DFT results

4H-SiC, F in an interstitial position complexed with a Be atom occupying a Si lattice site, in its lowest form at each charge
functional: HSE06 hybrid DFT
remark: it may have changed its form; not checked against measurements
transition level above the valence band top at +1% strain under uniaxial stress along [100] in the most favourable orientation (0/-1): 1.068 eV